{"compound": "uncovered (111) face of copper", "system": "N atom (bonded to 2 C and Mo, and to Cu of the surface; one of 2 alike) of intact adsorbed Mo(NtBu)2(NMe2)2, surface coverage 0.67 nm⁻²", "method": "r2SCAN+rVV10", "minimum bond distance r_min(N–C) [angstrom]": 1.46, "maximum N–C bond length [angstrom]": 1.47, "bond distance R(N–Mo) [angstrom]": 2.07, "d(N–Cu_surf) [angstrom]": 2.09, "vertical offset Δz from the highest non-H atom of the pre-adsorption surface [angstrom]": 2.3}
{"compound": "amorphous HfO₂ surface at a coverage of 6.7 OH per nm²", "system": "N atom (bonded to 2 C and Mo, and to Hf of the surface) of intact adsorbed Mo(NMe2)4, surface coverage 0.84 nm⁻²", "method": "r2SCAN+rVV10", "remark": "one small patch, and a learned potential made the glass; a lower magnetic state wasn't used; at best metastable, as a reacted form is lower", "minimum bond distance r_min(N–C) [angstrom]": 1.47, "maximum N–C bond length [angstrom]": 1.48, "bond distance R(N–Mo) [angstrom]": 2.22, "d(N–Hf_surf) [angstrom]": 2.38, "vertical offset Δz from the highest non-H atom of the pre-adsorption surface [angstrom]": -0.8}